Relaxed structures from a DFT study of Y on Ga's site at the threading edge (a-type) dislocation in GaN (P63mc)

They can include metastable forms and reference structures, such as a clean host or a free molecule. Learned potentials proposed many of the starting structures, and made any amorphous part.

The defect in the dipole's cell (Ga339N340Y), relaxed in r2SCAN:
680
Lattice="27.1054 0 -0.0001 1.511 27.6512 -0.0001 0 0 10.3674" pbc="T T T"
Ga 12.81 1.782 0
Ga 9.422 1.949 0
Ga 4.122 4.735 0
Ga 7.864 4.753 0.001
Ga 19.523 7.014 -0.001
Ga 17.973 9.806 0.004
Ga 21.074 9.771 0.002
Ga 24.168 9.846 0.002
Ga 14.91 9.943 0.003
Ga 27.199 10.04 0
Ga 11.892 10.126 0.003
Ga 19.519 12.54 0.005
Ga 22.584 12.555 0.003
Ga 16.497 12.692 0.005
Ga 25.596 12.752 0
Ga 13.494 12.884 0.005
Ga 10.524 13.121 0.002
Ga 7.513 13.285 0
Ga 21.046 15.238 0.003
Ga 18.057 15.425 0.006
Ga 15.061 15.636 0.01
Ga 12.073 15.857 0.005
Ga 2.898 15.973 0.001
Ga 9.043 16.013 0.004
Ga 5.968 16.055 0.002
Ga 19.696 18.085 0.007
Ga 16.677 18.366 0.018
Ga 13.68 18.596 0.006
Ga 1.281 18.684 0.001
Ga 10.611 18.746 0.006
Ga 4.379 18.797 0.002
Ga 7.502 18.816 0.003
Ga 15.486 21.268 0.007
Ga 9.1 21.545 0.003
Ga 12.296 21.453 0.006
Ga 5.887 21.56 0
Ga 21.051 23.78 -0.001
Ga 24.551 23.919 -0.001
Ga 17.52 23.981 0.003
Ga 14.138 24.082 0.002
Ga 10.801 24.233 0.001
Ga 7.502 24.288 0
Ga 22.743 26.528 0
Ga 15.921 26.693 0.004
Ga 26.146 26.671 0
Ga 2.444 26.845 -0.001
Ga 12.547 26.843 0.001
Ga 9.171 26.995 -0.001
N 17.977 9.815 1.948
N 21.078 9.778 1.946
N 24.172 9.856 1.945
N 11.875 10.143 1.948
N 27.213 10.051 1.942
N 3.035 10.376 1.923
N 8.941 10.418 1.926
N 5.987 10.65 1.901
N 19.526 12.559 1.94
N 22.574 12.577 1.937
N 16.502 12.703 1.946
N 25.584 12.77 1.938
N 13.505 12.91 1.949
N 1.437 13.066 1.936
N 10.531 13.134 1.941
N 4.438 13.293 1.93
N 7.525 13.314 1.931
N 21.037 15.288 1.923
N 18.046 15.428 1.938
N 24.025 15.464 1.929
N 26.975 15.781 1.938
N 12.084 15.877 1.947
N 2.887 15.99 1.939
N 9.055 16.031 1.943
N 5.969 16.069 1.941
N 19.57 18.116 1.922
N 22.489 18.119 1.908
N 25.368 18.494 1.933
N 13.675 18.617 1.949
N 1.288 18.696 1.941
N 4.383 18.803 1.945
N 7.506 18.823 1.948
N 10.616 18.758 1.95
N 23.466 21.17 1.923
N 26.583 21.343 1.946
N 19.524 1.537 1.963
N 16.19 1.593 1.964
N 22.863 1.582 1.964
N 26.253 1.73 1.963
N 12.812 1.753 1.965
N 2.561 1.912 1.966
N 9.418 1.928 1.968
N 5.993 2.089 1.974
N 17.881 4.281 1.96
N 21.167 4.267 1.959
N 24.476 4.338 1.96
N 14.584 4.374 1.961
N 0.733 4.496 1.963
N 11.238 4.538 1.965
N 4.168 4.707 1.972
N 7.816 4.727 1.973
N 19.524 7.01 1.954
N 22.735 7.031 1.954
N 16.322 7.075 1.956
N 25.958 7.144 1.954
N 13.119 7.213 1.957
N 2.095 7.36 1.952
N 9.889 7.413 1.954
N 5.211 7.796 1.951
N 6.779 7.807 1.953
N 14.905 9.954 1.95
N 15.077 15.674 1.953
N 16.68 18.432 1.963
N 15.468 21.297 1.965
N 2.679 21.486 1.95
N 9.103 21.541 1.956
N 12.297 21.451 1.959
N 5.894 21.554 1.953
N 21.032 23.652 1.983
N 17.505 23.899 1.972
N 24.561 23.903 1.964
N 14.128 24.067 1.962
N 27.957 24.084 1.958
N 4.197 24.226 1.959
N 10.801 24.215 1.962
N 7.503 24.272 1.961
N 19.35 26.469 1.966
N 22.724 26.473 1.971
N 15.93 26.648 1.968
N 26.145 26.641 1.964
N 2.444 26.817 1.962
N 12.548 26.819 1.965
N 5.829 26.97 1.966
N 9.176 26.971 1.967
N 18.557 21.158 2.093
Ga 22.136 19.949 2.482
Ga 17.851 0.681 2.589
Ga 21.198 0.682 2.591
Ga 14.466 0.837 2.594
Ga 24.589 0.828 2.591
Ga 0.889 1.002 2.593
Ga 11.08 1.008 2.594
Ga 4.307 1.173 2.591
Ga 7.678 1.175 2.591
Ga 16.216 3.442 2.591
Ga 19.521 3.385 2.591
Ga 22.834 3.428 2.591
Ga 12.877 3.593 2.593
Ga 26.188 3.567 2.592
Ga 2.484 3.752 2.596
Ga 9.496 3.771 2.597
Ga 5.994 3.968 2.597
Ga 17.908 6.124 2.593
Ga 21.136 6.109 2.592
Ga 14.684 6.218 2.593
Ga 24.376 6.178 2.591
Ga 0.531 6.332 2.591
Ga 11.447 6.379 2.592
Ga 3.819 6.531 2.592
Ga 8.173 6.553 2.594
Ga 19.519 8.848 2.596
Ga 16.401 8.916 2.597
Ga 22.651 8.868 2.595
Ga 25.759 8.979 2.595
Ga 13.322 9.056 2.598
Ga 1.702 9.185 2.596
Ga 10.289 9.245 2.598
Ga 4.611 9.552 2.59
Ga 7.377 9.569 2.59
Ga 17.978 11.646 2.598
Ga 21.057 11.606 2.595
Ga 24.133 11.687 2.594
Ga 14.944 11.796 2.598
Ga 27.155 11.892 2.592
Ga 11.942 11.993 2.596
Ga 3.008 12.196 2.591
Ga 8.971 12.239 2.594
Ga 5.987 12.405 2.592
Ga 19.51 14.375 2.595
Ga 22.576 14.393 2.591
Ga 16.498 14.535 2.598
Ga 25.587 14.601 2.589
Ga 13.517 14.757 2.598
Ga 1.44 14.897 2.59
Ga 10.525 14.966 2.595
Ga 4.446 15.097 2.594
Ga 7.505 15.118 2.595
Ga 21.036 17.086 2.575
Ga 18.054 17.246 2.592
Ga 24.021 17.283 2.583
Ga 15.116 17.521 2.602
Ga 26.942 17.617 2.589
Ga 12.106 17.715 2.596
Ga 2.863 17.812 2.592
Ga 5.95 17.89 2.593
Ga 9.046 17.855 2.595
Ga 19.904 19.939 2.557
Ga 16.95 20.256 2.642
Ga 25.085 20.31 2.58
Ga 13.835 20.449 2.594
Ga 1.119 20.519 2.585
Ga 4.306 20.63 2.589
Ga 10.677 20.588 2.594
Ga 7.497 20.651 2.592
Ga 19.142 22.926 2.644
Ga 22.907 22.933 2.581
Ga 15.752 23.12 2.583
Ga 26.319 23.158 2.582
Ga 2.562 23.314 2.586
Ga 12.425 23.282 2.59
Ga 5.862 23.387 2.589
Ga 9.139 23.375 2.591
Ga 21.036 25.558 2.587
Ga 17.594 25.736 2.591
Ga 24.477 25.735 2.589
Ga 14.199 25.901 2.592
Ga 27.887 25.914 2.589
Ga 4.167 26.065 2.59
Ga 7.503 26.114 2.59
Ga 10.832 26.056 2.592
N 17.912 6.129 4.546
N 21.129 6.115 4.545
N 14.709 6.218 4.545
N 24.351 6.183 4.544
N 0.449 6.323 4.54
N 11.532 6.366 4.542
N 3.562 6.489 4.521
N 8.436 6.51 4.523
N 19.516 8.842 4.54
N 16.402 8.906 4.54
N 22.644 8.862 4.538
N 13.34 9.041 4.539
N 25.743 8.968 4.535
N 1.664 9.165 4.531
N 10.331 9.222 4.535
N 4.539 9.537 4.502
N 7.453 9.554 4.503
N 17.968 11.63 4.536
N 21.056 11.593 4.534
N 24.142 11.67 4.531
N 14.938 11.78 4.539
N 27.161 11.877 4.532
N 11.939 11.974 4.539
N 3.005 12.191 4.522
N 8.977 12.233 4.526
N 5.989 12.37 4.512
N 19.499 14.347 4.527
N 22.59 14.366 4.521
N 16.493 14.524 4.537
N 25.596 14.59 4.527
N 13.51 14.739 4.542
N 1.447 14.886 4.529
N 10.519 14.955 4.536
N 4.453 15.081 4.528
N 7.498 15.102 4.53
N 21.037 17.009 4.491
N 18.084 17.242 4.522
N 24 17.279 4.51
N 15.135 17.507 4.545
N 26.926 17.607 4.531
N 12.112 17.704 4.544
N 2.858 17.804 4.535
N 9.044 17.846 4.54
N 5.947 17.884 4.537
N 24.942 20.301 4.536
N 28.181 20.52 4.542
N 4.292 20.634 4.544
N 10.691 20.588 4.549
N 7.496 20.654 4.546
N 2.555 23.331 4.55
N 17.847 0.704 4.558
N 21.2 0.708 4.557
N 14.467 0.86 4.556
N 24.588 0.856 4.554
N 0.888 1.031 4.556
N 11.082 1.031 4.558
N 4.312 1.206 4.561
N 7.673 1.206 4.562
N 19.52 3.401 4.552
N 22.831 3.447 4.552
N 16.217 3.458 4.553
N 12.886 3.607 4.554
N 26.179 3.587 4.552
N 2.471 3.767 4.56
N 9.51 3.781 4.561
N 5.995 4.027 4.573
N 20.251 19.861 4.583
N 21.824 19.865 4.557
N 17.11 20.242 4.607
N 13.886 20.446 4.553
N 19.204 22.954 4.616
N 22.866 22.96 4.554
N 15.774 23.131 4.554
N 26.3 23.172 4.551
N 12.433 23.295 4.556
N 5.86 23.402 4.551
N 9.14 23.387 4.552
N 21.036 25.592 4.562
N 17.599 25.754 4.558
N 24.472 25.759 4.556
N 14.202 25.922 4.558
N 27.884 25.942 4.554
N 4.169 26.092 4.555
N 7.503 26.135 4.555
N 10.829 26.079 4.558
Ga 4.885 7.714 5.086
Ga 7.11 7.73 5.088
Ga 16.187 1.617 5.182
Ga 19.522 1.559 5.182
Ga 22.865 1.609 5.181
Ga 12.814 1.775 5.183
Ga 26.25 1.756 5.182
Ga 2.556 1.936 5.183
Ga 9.423 1.948 5.183
Ga 5.994 2.122 5.18
Ga 17.882 4.295 5.181
Ga 21.164 4.283 5.181
Ga 14.59 4.388 5.18
Ga 24.468 4.356 5.18
Ga 0.713 4.51 5.177
Ga 11.259 4.548 5.178
Ga 4.122 4.735 5.184
Ga 7.864 4.753 5.185
Ga 19.522 7.014 5.183
Ga 22.721 7.036 5.181
Ga 16.333 7.076 5.182
Ga 25.913 7.146 5.179
Ga 13.165 7.21 5.18
Ga 1.947 7.351 5.179
Ga 10.04 7.401 5.181
Ga 17.973 9.806 5.187
Ga 21.074 9.772 5.186
Ga 24.167 9.848 5.185
Ga 14.91 9.943 5.187
Ga 27.197 10.043 5.184
Ga 11.893 10.129 5.186
Ga 3.013 10.374 5.179
Ga 8.967 10.415 5.181
Ga 5.989 10.574 5.168
Ga 19.519 12.541 5.189
Ga 22.581 12.561 5.186
Ga 16.496 12.692 5.189
Ga 25.591 12.76 5.182
Ga 13.498 12.891 5.188
Ga 1.445 13.056 5.181
Ga 10.525 13.122 5.186
Ga 4.452 13.265 5.182
Ga 7.513 13.286 5.184
Ga 21.04 15.252 5.184
Ga 18.052 15.42 5.192
Ga 24.024 15.458 5.18
Ga 15.073 15.655 5.19
Ga 26.983 15.765 5.181
Ga 12.076 15.86 5.19
Ga 2.896 15.973 5.184
Ga 9.044 16.014 5.188
Ga 5.968 16.056 5.185
Ga 19.649 18.084 5.19
Ga 22.423 18.099 5.17
Ga 16.723 18.396 5.199
Ga 25.332 18.475 5.183
Ga 13.693 18.602 5.196
Ga 1.272 18.684 5.184
Ga 10.618 18.746 5.19
Ga 4.377 18.796 5.185
Ga 7.503 18.816 5.187
Ga 18.832 21.12 5.229
Ga 23.221 21.137 5.174
Ga 15.548 21.292 5.191
Ga 26.504 21.334 5.176
Ga 12.325 21.449 5.186
Ga 2.654 21.49 5.181
Ga 9.109 21.544 5.186
Ga 5.888 21.559 5.184
Ga 21.05 23.715 5.187
Ga 17.506 23.914 5.19
Ga 24.549 23.918 5.184
Ga 14.137 24.08 5.187
Ga 27.949 24.103 5.181
Ga 4.195 24.245 5.182
Ga 10.803 24.23 5.185
Ga 7.503 24.287 5.184
Ga 19.346 26.5 5.184
Ga 22.727 26.505 5.179
Ga 15.933 26.672 5.184
Ga 26.143 26.669 5.183
Ga 2.443 26.844 5.183
Ga 12.549 26.842 5.185
Ga 5.833 26.995 5.182
Ga 9.172 26.994 5.183
N 19.524 1.537 7.146
N 16.19 1.593 7.148
N 22.865 1.583 7.146
N 26.254 1.73 7.146
N 12.811 1.754 7.147
N 2.561 1.912 7.15
N 17.881 4.281 7.143
N 21.167 4.267 7.142
N 24.477 4.339 7.143
N 14.584 4.374 7.145
N 0.733 4.496 7.146
N 11.238 4.538 7.148
N 19.524 7.01 7.138
N 22.735 7.03 7.137
N 16.322 7.075 7.139
N 25.958 7.144 7.137
N 13.119 7.213 7.141
N 2.095 7.359 7.135
N 9.889 7.413 7.138
N 5.211 7.796 7.135
N 6.779 7.807 7.136
N 17.977 9.815 7.132
N 21.078 9.777 7.13
N 24.172 9.855 7.128
N 14.905 9.954 7.134
N 11.875 10.142 7.131
N 27.213 10.05 7.126
N 3.036 10.376 7.107
N 8.941 10.418 7.109
N 5.988 10.65 7.085
N 19.526 12.557 7.124
N 22.575 12.575 7.12
N 16.503 12.704 7.13
N 25.586 12.767 7.121
N 13.505 12.909 7.131
N 1.437 13.066 7.12
N 10.531 13.134 7.125
N 4.438 13.293 7.113
N 7.526 13.314 7.115
N 21.04 15.284 7.105
N 18.049 15.43 7.126
N 24.03 15.456 7.11
N 15.077 15.671 7.132
N 26.977 15.78 7.122
N 12.084 15.877 7.132
N 2.888 15.99 7.122
N 9.055 16.031 7.127
N 5.969 16.069 7.124
N 19.582 18.106 7.105
N 22.503 18.093 7.077
N 16.683 18.406 7.125
N 25.373 18.494 7.118
N 13.679 18.618 7.138
N 1.291 18.696 7.124
N 4.384 18.803 7.128
N 7.507 18.823 7.131
N 10.617 18.758 7.133
N 23.492 21.18 7.101
N 15.46 21.308 7.132
N 26.594 21.346 7.125
N 2.683 21.487 7.133
N 9.104 21.541 7.138
N 12.297 21.452 7.137
N 5.896 21.554 7.136
N 17.49 23.908 7.145
N 24.565 23.906 7.149
N 14.129 24.067 7.15
N 27.959 24.085 7.142
N 4.198 24.227 7.143
N 10.802 24.215 7.146
N 7.503 24.272 7.144
N 22.727 26.477 7.148
N 26.146 26.642 7.147
N 15.929 26.651 7.147
N 2.444 26.817 7.146
N 12.548 26.819 7.148
N 5.83 26.97 7.149
N 9.418 1.928 7.151
N 5.993 2.089 7.157
N 4.168 4.708 7.155
N 7.816 4.727 7.157
N 18.588 21.163 7.222
N 21.059 23.665 7.153
N 19.351 26.467 7.156
N 9.176 26.971 7.15
Ga 19.974 19.933 7.638
Ga 22.207 19.916 7.657
Ga 19.176 23.016 7.746
Ga 17.851 0.683 7.774
Ga 21.201 0.685 7.773
Ga 14.464 0.839 7.776
Ga 24.59 0.829 7.775
Ga 0.89 1.003 7.776
Ga 11.08 1.008 7.777
Ga 4.307 1.173 7.774
Ga 7.677 1.175 7.775
Ga 16.216 3.442 7.775
Ga 19.521 3.386 7.775
Ga 22.835 3.429 7.774
Ga 12.877 3.594 7.776
Ga 26.188 3.568 7.775
Ga 2.484 3.752 7.78
Ga 9.496 3.771 7.78
Ga 5.994 3.968 7.78
Ga 17.908 6.124 7.777
Ga 21.136 6.109 7.776
Ga 14.684 6.218 7.776
Ga 24.376 6.178 7.775
Ga 0.531 6.332 7.774
Ga 11.447 6.38 7.776
Ga 3.82 6.531 7.775
Ga 8.173 6.553 7.778
Ga 19.519 8.848 7.779
Ga 16.401 8.916 7.781
Ga 22.651 8.867 7.778
Ga 25.76 8.979 7.779
Ga 13.322 9.056 7.781
Ga 1.703 9.184 7.78
Ga 10.289 9.245 7.782
Ga 4.611 9.552 7.773
Ga 7.377 9.569 7.774
Ga 17.979 11.646 7.781
Ga 21.058 11.604 7.778
Ga 24.134 11.685 7.777
Ga 14.944 11.797 7.781
Ga 27.156 11.89 7.775
Ga 11.942 11.992 7.779
Ga 3.009 12.196 7.775
Ga 8.971 12.239 7.777
Ga 5.988 12.405 7.776
Ga 19.512 14.373 7.778
Ga 22.579 14.389 7.773
Ga 16.499 14.536 7.781
Ga 25.591 14.595 7.772
Ga 13.517 14.755 7.78
Ga 1.442 14.896 7.774
Ga 10.525 14.966 7.779
Ga 4.447 15.097 7.777
Ga 7.505 15.118 7.779
Ga 21.047 17.078 7.762
Ga 18.062 17.248 7.787
Ga 24.034 17.27 7.763
Ga 15.116 17.512 7.786
Ga 26.947 17.616 7.772
Ga 12.106 17.715 7.781
Ga 2.865 17.812 7.775
Ga 5.951 17.89 7.777
Ga 9.047 17.855 7.779
Ga 16.913 20.224 7.763
Ga 25.106 20.313 7.765
Ga 1.126 20.519 7.768
Ga 13.831 20.453 7.779
Ga 4.308 20.63 7.772
Ga 10.677 20.589 7.775
Ga 7.498 20.651 7.774
Ga 22.919 22.932 7.774
Ga 15.754 23.121 7.777
Ga 26.323 23.16 7.766
Ga 2.563 23.314 7.77
Ga 12.425 23.282 7.774
Ga 5.862 23.387 7.773
Ga 9.139 23.374 7.774
Ga 21.049 25.57 7.775
Ga 17.587 25.742 7.775
Ga 24.479 25.738 7.772
Ga 14.199 25.902 7.775
Ga 27.888 25.916 7.773
Ga 4.167 26.065 7.773
Ga 7.503 26.114 7.774
Ga 10.832 26.056 7.775
N 17.848 0.717 9.74
N 21.21 0.725 9.74
N 14.46 0.875 9.739
N 24.59 0.858 9.738
N 0.889 1.032 9.74
N 11.08 1.033 9.742
N 4.312 1.206 9.745
N 7.672 1.207 9.746
N 19.521 3.406 9.736
N 16.216 3.462 9.736
N 22.835 3.454 9.735
N 12.883 3.612 9.737
N 26.18 3.588 9.736
N 2.471 3.767 9.743
N 9.509 3.782 9.745
N 17.912 6.13 9.73
N 21.129 6.117 9.729
N 14.708 6.219 9.729
N 24.352 6.185 9.727
N 0.45 6.323 9.724
N 11.531 6.367 9.726
N 3.563 6.489 9.704
N 8.436 6.51 9.706
N 19.516 8.842 9.723
N 16.403 8.906 9.724
N 22.644 8.862 9.722
N 13.34 9.041 9.723
N 25.745 8.967 9.719
N 1.665 9.163 9.715
N 10.33 9.221 9.718
N 4.54 9.537 9.685
N 7.452 9.553 9.686
N 17.968 11.629 9.72
N 21.057 11.591 9.717
N 24.145 11.666 9.715
N 14.938 11.78 9.723
N 27.165 11.873 9.715
N 11.936 11.969 9.722
N 3.007 12.19 9.706
N 8.976 12.232 9.709
N 5.989 12.369 9.696
N 19.5 14.345 9.71
N 22.597 14.357 9.705
N 16.495 14.525 9.721
N 25.608 14.577 9.709
N 13.501 14.726 9.724
N 1.452 14.884 9.713
N 10.515 14.952 9.72
N 4.455 15.08 9.711
N 7.497 15.101 9.713
N 21.066 16.992 9.68
N 24.042 17.249 9.691
N 18.098 17.259 9.719
N 15.105 17.468 9.729
N 26.942 17.604 9.714
N 12.099 17.699 9.726
N 2.864 17.803 9.718
N 9.039 17.844 9.723
N 5.947 17.883 9.72
N 21.974 19.783 9.67
N 16.882 20.139 9.69
N 24.978 20.299 9.72
N 13.827 20.446 9.737
N 28.192 20.52 9.726
N 4.294 20.634 9.727
N 10.672 20.588 9.731
N 7.491 20.654 9.729
N 22.869 22.955 9.745
N 19.252 23.218 9.681
N 26.305 23.173 9.735
N 2.557 23.332 9.734
N 12.43 23.297 9.74
N 5.86 23.403 9.734
N 9.138 23.389 9.736
N 21.072 25.648 9.748
N 17.579 25.806 9.741
N 24.478 25.763 9.74
N 14.2 25.925 9.741
N 27.887 25.943 9.737
N 4.17 26.093 9.739
N 7.502 26.136 9.739
N 10.827 26.082 9.741
N 5.995 4.028 9.757
N 20.486 19.843 9.76
N 15.787 23.125 9.751
Y 18.83 21.116 10.25
Ga 4.885 7.713 10.27
Ga 7.11 7.729 10.272
Ga 16.186 1.622 10.365
Ga 19.526 1.565 10.365
Ga 22.87 1.617 10.366
Ga 26.251 1.758 10.366
Ga 2.556 1.936 10.366
Ga 5.993 2.123 10.364
Ga 17.882 4.297 10.365
Ga 21.165 4.285 10.365
Ga 14.589 4.389 10.364
Ga 24.47 4.359 10.363
Ga 0.713 4.51 10.361
Ga 11.258 4.55 10.362
Ga 22.722 7.036 10.365
Ga 16.333 7.076 10.366
Ga 25.914 7.146 10.363
Ga 13.165 7.211 10.364
Ga 1.948 7.35 10.363
Ga 10.039 7.401 10.365
Ga 3.014 10.374 10.362
Ga 8.967 10.415 10.364
Ga 5.99 10.573 10.351
Ga 1.447 13.055 10.365
Ga 4.452 13.265 10.366
Ga 24.038 15.438 10.366
Ga 26.988 15.763 10.364
Ga 22.477 18.053 10.365
Ga 25.351 18.471 10.365
Ga 23.259 21.119 10.352
Ga 26.52 21.336 10.362
Ga 2.659 21.492 10.365
Ga 27.951 24.105 10.365
Ga 4.196 24.246 10.366
Ga 19.353 26.515 10.36
Ga 5.833 26.996 10.366
